Cs$_2$PbClI$_3$Br$_2$ (Fmm2, orthorhombic) | BLYP (remark: doubtful: it includes the strain energy of another functional's geometry) | energy of mixing from Cs2PbClBr5 and Cs2PbClI5 in the I4mm structure: 0.896 meV/atom
Cs$_2$PbClI$_2$Br$_3$ (Fmm2, orthorhombic) | DFT (PBEsol) (remark: doubtful: the cell and its end members may not have kept one structure) | energy of mixing from Cs2PbClBr5 and Cs2PbClI5 in the I4mm structure: 1.928 meV/atom